{"compound": "Ga-Zn-O in the amorphous phase (Ga:Zn at. ratio 2:1)", "system": "O atom (bonded to 1 Ga and 2 Zn; 2.98 Å from the defect) at an O vacancy (charge +2; the missing O was bonded to 2 Ga and 1 Zn; nearest metals Ga at 2.3 Å, Zn at 2.3 Å, Ga at 2.4 Å, Ga at 3.1 Å and Ga at 3.4 Å)", "method": "r²SCAN", "remark": "not checked against measurements; a learned potential made the glass; without the cell's charged background, about 0.2 eV higher per unit of positive charge; with the core hole its sign may differ", "initial-state O 1s binding-energy shift (relative to its element's mean in the defect-free film) [eV]": -0.57, "initial-state O 1s binding-energy shift (relative to the same atom without the defect) [eV]": 0.31}
{"compound": "In-Zn-O in the amorphous phase (In:Zn at. ratio 1:2)", "system": "O atom (bonded to 4 In; 2.67 Å from the defect) at an O vacancy (charge +2; the missing O was bonded to 2 In and 2 Zn; nearest metals Zn at 2.1 Å, Zn at 2.3 Å, In at 2.4 Å, In at 2.4 Å and Zn at 2.8 Å)", "method": "HSE06 on r2SCAN geometries", "remark": "such values missed their lab check; a learned potential made the glass; includes a lasting rearrangement of the glass", "quadrupole coupling C_Q of ¹⁷O [MHz]": 1.88}
{"compound": "Si–N bond cleavage by aqueous H2PO4⁻ in the silicon nitride cluster model Si(NHSiH3)2(NH2)-NH2", "system": "3 further explicit waters, etchant at 1 mol/L, associative path", "method": "ωB97M-V/C-PCM//B3LYP-D4", "remark": "this method missed its lab check; the change with temperature is unreliable; ωB97M-V's Si-N barriers are far below those from measured etch rates", "log10 of the Eyring rate per bond in s⁻¹ (80 °C, 1 mol/L of etchant)": 3.3, "log10 of the Eyring rate per bond in s⁻¹ (160 °C, 1 mol/L of etchant)": 3.3}
{"compound": "Si_2O≡Si dangling bond near the Si(001)/HfSiO4 interface", "system": "0.7 Å into the Si from interface 1, the upper (001) face of Si against HfSiO4, total charge 0, reaction: Si-H + H′2 → Si-H′ + HH′", "method": "r2SCAN + harmonic transition-state theory", "remark": "one path at one site in one model; only H's modes are counted; no tunnelling; the same calculation in HSE06 missed its lab check", "kinetic isotope effect on the forward rate, hydrogen over deuterium (at 125 °C)": 2.2, "kinetic isotope effect on the forward rate, hydrogen over deuterium (at 400 °C)": 2.1}
{"compound": "pre-reaction complex for the gas-phase abstraction reaction Al(CH3)2Cl + F → Al(CH2)(CH3)Cl + HF", "system": "doublet", "method": "PBE0-D3(BJ)//ωB97X-D3(BJ)", "remark": "not checked against measurements", "enthalpy at 298 K relative to the separated reactants [kJ/mol]": -337.5}
{"compound": "Ga-Zn-O in the amorphous phase (Ga:Zn at. ratio 5:1)", "system": "O atom (of a hydroxyl; neighbours Ga at 1.87 Å (which has 4 O), Ga at 1.91 Å (4 O); H at 1.009 Å; 1.01 Å from the defect) at interstitial H (charge +1; as a hydroxyl; nearest metals Ga at 2.4 Å, Ga at 2.5 Å, Ga at 2.5 Å, Zn at 3.0 Å and Ga at 3.1 Å), 1 eV broadening, energy scale calibrated to ZnO's measured peak", "method": "r2SCAN with a full core hole", "remark": "such values missed their lab check; a learned potential made the glass", "onset of the O K-edge absorption (where the cross-section reaches 0.25 Mb) [eV]": 534.50, "centroid of the O K-edge absorption (over 528 to 548 eV) [eV]": 539.71, "peak energy of the O K-edge absorption (1st of 2 peaks) [eV]": 538.4, "peak energy of the O K-edge absorption (2nd of 2 peaks) [eV]": 540.2}
{"compound": "rhenium-doped 2H-MoS2 (P63/mmc) at a doping level of 7.7×10²⁰ atoms/cm³ (4.17% Mo-site substitution)", "system": "bulk layered crystal, periodic array of neutral dopants, at the undoped r2SCAN+rVV10 lattice, no spin-orbit coupling", "method": "HSE06 on r2SCAN+rVV10 geometries", "remark": "not checked against measurements", "shift on doping of the lowest level into which the conduction band edge splits [eV]": -0.065, "spectral weight of the lowest level into which the conduction band edge splits [%]": 63, "shift on doping of the second-lowest level into which the conduction band edge splits [eV]": -0.002, "spectral weight of the second-lowest level into which the conduction band edge splits [%]": 35}
{"compound": "GaAlAs2 (P-4m2) with C on 3.12% of the As sites (6.8×10²⁰ cm⁻³)", "system": "ordered alloy, periodic array of neutral dopants, at the undoped r2SCAN lattice, no spin-orbit coupling", "method": "r²SCAN", "remark": "not checked against measurements", "Fermi level below the valence band edge (undoped host with as many holes in jellium) [eV]": 0.185}
{"compound": "CrF3(01-12) slab at its fivefold-coordinated site", "system": "reaction Cr* + 3 F* + 2 Sn(acac)2(g) → Cr vacancy + CrF(acac)2(g) + 2 SnF(acac)(g) at a top Cr atom (originally bonded to 5 F), 1.27 nm² cell", "method": "RPBE//r2SCAN+rVV10", "remark": "r2SCAN+rVV10 missed its lab check on which materials etch; includes a rearrangement of the surface", "overall reaction energy per atom removed [eV]": 1.28}
{"compound": "indium phosphide (InP)", "system": "silicon-for-phosphorus substitution (Si(P)), charge 0, spin 1/2, about Cs symmetry, nucleus: In with 1 Si at 2.55 Å and 3 P at 2.57 Å, 2.55 Å from the atom with the most spin", "method": "HSE06", "remark": "sensitive to the k-mesh", "net spin on the atom (in its Voronoi cell) [electrons]": -0.002, "net s spin on the atom (in its PAW sphere) [electrons]": -0.003, "net p spin on the atom (in its PAW sphere) [electrons]": -0.006, "net d spin on the atom (in its PAW sphere) [electrons]": 0.006}
{"compound": "gallium nitride (GaN)", "system": "tin-for-gallium substitution adjacent to a scandium-for-gallium substitution (Sn(Ga)–Sc(Ga)), charge +1, atom: Sc with 4 N at 2.04 to 2.10 Å, part of the defect", "method": "HSE06 ΔSCF on r2SCAN geometries", "remark": "such values missed their lab check, which had only other elements", "core-level Sc 2p binding-energy shift (relative to Sc on Ga's site at charge 0) [eV]": 0.46}
{"compound": "HfB2", "space_group": "P6/mmm", "system": "Co migration by the vacancy mechanism, on Hf's site, paired with a vacancy of Hf", "method": "PBEsol on r2SCAN geometries", "remark": "not checked against measurements; an upper bound; activation energies built on it missed their lab check", "migration barrier (within the (001) plane) [eV]": 4.74, "top of the highest hop in which the guest moves (above the lowest guest-vacancy pair) [eV]": 1.52}